DFT results

Calculations on wurtzite GaN containing 33.3 at.% gadolinium relative to total cations ((0001) film, +2% biaxial strain, one Ga32Gd16N48 SQS) with r²SCAN+rVV10 yield a density of 6.845 g/cm³, an effective polar phonon frequency (perpendicular to c) of 450 cm-1 and an effective polar phonon frequency (along c) of 371 cm-1. With r²SCAN+rVV10, we obtain for Ge-doped tetragonal ZrO2 (P42/nmc) with 6.25% of the cation sites substituted (in-plane cell vectors of the polar phase's (111) plane scaled by -2% biaxial strain, own orientation of lowest energy, one special quasi-random Zr30Ge2O64 cell) a density of 6.059 g/cm³ and an effective polar phonon frequency of 215 cm-1. Calculations on randomly placed V atoms on Si sites in VSi2 (P6222) (5.8 per 100 lattice sites, or 9% of the Si sites) with DFT-PBEsol yield a density of 4.90 g/cm³ and a volume change from the perfect crystal with as many sites (uncertain by 0.5 points or more) of 0.7 %. Calculations on wurtzite GaN with Ca on 12.5% of the cation sites and Si on 12.5% of the cation sites (stress-free, one quasi-random Ga36Ca6Si6N48 cell) with r²SCAN+rVV10 yield a density of 5.318 g/cm³, an effective polar phonon frequency (perpendicular to c) of 520 cm-1 and an effective polar phonon frequency (along c) of 509 cm-1. Calculations on amorphous Cu80N20 (melt-quenched) with DFT-PBEsol (remark: some light atoms bonded to each other; partly a metal with trapped N2 molecules; its elements have begun to separate, so it may depend on the cell's size; not fully relaxed; a learned potential made the glass) yield a density of 7.47 g/cm³. Calculations on polar orthorhombic (Pca21) ZrO2 with S on 6.25% of the anion sites (variable-cell relaxation to zero stress, Zr32O60S4 supercell) with r²SCAN+rVV10 yield a density of 5.954 g/cm³ and an effective polar phonon frequency of 281 cm-1. With DFT-PBEsol, we obtain for antisite mixing between the sublattices of monoclinic Al-Mo compound Al8Mo3 (C2/m) (S_LRO = 0.75, versus 1 for the ordered crystal and 0 for random site occupancy) (remark: a cell changed shape, which a film might not allow) a density of 5.04 g/cm³ and a volume change from the perfect crystal with as many sites (uncertain by 0.5 points or more) of 1.9 %. Calculations on P21/c-phase Hf0.5Zr0.5O2 with 6.25% of cation sites Al, 3.12% of cation sites Ce and 1.56% of O sites vacant to compensate charge (zero pressure, one Zr15Hf14Al2CeO63 SQS) with r²SCAN+rVV10 yield a density of 7.635 g/cm³ and an effective polar phonon frequency of 339 cm-1. Calculations on Li-Ti co-doped wurtzite GaN with 12.5% Li and 25% Ti on the cation sites (zero pressure, one Ga30Ti12Li6N48 SQS) with r²SCAN+rVV10 yield a density of 5.082 g/cm³, an effective polar phonon frequency (perpendicular to c) of 546 cm-1 and an effective polar phonon frequency (along c) of 432 cm-1. With r²SCAN+rVV10, we obtain for titanium-doped Hf0.5Zr0.5O2, monoclinic P21/c polymorph, 6.25% cation-site doping (in-plane cell vectors of the polar phase's (001) plane scaled by -3% biaxial strain, own orientation of lowest energy, one special quasi-random Hf15Zr15Ti2O64 cell) a density of 8.128 g/cm³ and an effective polar phonon frequency of 367 cm-1. With DFT-PBEsol, we obtain for vacancies created by randomly removing Zr atoms in cubic zirconium nitride (ZrN) (Fm-3m) (c = 5.8/100 per lattice site, or 12% relative to Zr sites only) a density of 6.73 g/cm³ and a volume change from the perfect crystal with as many sites (uncertain by 0.5 points or more) of -1.1 %. Calculations on vacancy-compensated Zn-doped ZrO2 (monoclinic, P21/c) with 6.25% Zn on cation sites and 3.12% vacancies on O sites (zero pressure, one Zr30Zn2O62 SQS) with r²SCAN+rVV10 yield a density of 5.725 g/cm³ and an effective polar phonon frequency of 346 cm-1. With DFT-PBEsol, we obtain for randomly distributed B_Si substitutional defects in cubic cobalt silicide (CoSi2) (Fm-3m) (c = 5.8/100 per lattice site, or 9% relative to Si sites only) (remark: many defects may have changed form on relaxing) a density of 5.13 g/cm³ and a volume change from the perfect crystal with as many sites (uncertain by 0.5 points or more) of -3.4 %. With DFT-PBEsol, we obtain for randomly placed Al atoms on Ta sites in Ta2N (P-3m1) (12.1 per 100 lattice sites, or 18% of the Ta sites) a density of 13.9 g/cm³ and a volume change from the perfect crystal with as many sites (uncertain by 0.5 points or more) of -3.1 %. With r²SCAN+rVV10, we obtain for Gd/F co-substituted polar orthorhombic HfO2, Gd at 6.25% of the cation sublattice and F at 3.12% of the anion sublattice (zero pressure, one Hf30Gd2O62F2 SQS) a density of 10.333 g/cm³ and an effective polar phonon frequency of 305 cm-1. With DFT-PBEsol, we obtain for randomly distributed Si_Ir substitutional defects in orthorhombic iridium silicide (IrSi) (Pnma) (c = 3.0/100 per lattice site, or 6% relative to Ir sites only) (remark: a cell changed shape, which a film might not allow) a density of 12.3 g/cm³ and a volume change from the perfect crystal with as many sites (uncertain by 0.5 points or more) of 1.4 %.